First-principles data

Nb2Ba3O8 (R-3, no. 148) / r2SCAN+rVV10 / magnetic moment: 0.00 μ_B/atom
Rh2ScSb (I4/mmm, no. 139) / r2SCAN meta-GGA / magnetic moment: 0.00 μ_B/atom
Ga2IrY (P6_3/mmc, no. 194) / r2SCAN meta-GGA / magnetic moment: 0.00 μ_B/atom
AsCl2F7 (P1) / r2SCAN+D4 / magnetic moment: 0.00 μ_B/atom
La2SbAs2 (P4/nmm, no. 129) / r2SCAN meta-GGA / magnetic moment: 0.00 μ_B/atom
AlLuSi (Cmcm, no. 63) / DFT (PBE) / magnetic moment: 0.00 μ_B/atom
Bi2Mn2Rb (I4/mmm, no. 139) / r2SCAN meta-GGA / magnetic moment: 0.00 μ_B/atom
CuOs3TaHf5 (P4/nmm, no. 129) / r2SCAN meta-GGA / magnetic moment: 0.00 μ_B/atom
Er2MgSe4 (Fd-3m) / DFT (PBE) (remark: 4f moments left out) / magnetic moment: 0.00 μ_B/atom
Y3Mn2Se2 (R-3m) / DFT-LDA / magnetic moment: 0.00 μ_B/atom
Tc2MnBaO6 (P4_2mc, no. 105) / r2SCAN+U / magnetic moment: 0.00 μ_B/atom
Cu2Tl2SiSe4 (Ibam, no. 72) / r2SCAN+rVV10 / magnetic moment: 0.00 μ_B/atom